gas-phase dissociative ionization e⁻ + GeEt2Cl2 → GeEtCl2⁺ + C2H5 + 2 e⁻
functional: CCSD(T)//ωB97X-D3(BJ)
remark: not checked against measurements
thermochemical reaction threshold ΔE(0 K): 10.84 eV